An O atom (neighbours Ga at 1.82 Å (which has 4 O), Zn at 2.03 Å (4 O), In at 2.10 Å (6 O)) in amorphous InGaZnO4 (cooled at 3 K/ps) (defect-free, quenched sample 5, 1 eV broadening, energy scale calibrated to ZnO's measured peak) was studied in r2SCAN with a full core hole (remark: such values missed their lab check; a learned potential made the glass), where its O K-edge onset energy (σ = 0.25 Mb) equals 532.25 eV, its O K-edge XAS intensity-weighted average energy (IWAE, 528–548 eV) equals 538.42 eV, its energy of the 1st of 2 peaks in the oxygen K-edge X-ray absorption spectrum equals 534.1 eV and its position of the 2nd of 2 oxygen K-edge absorption peaks equals 538.6 eV.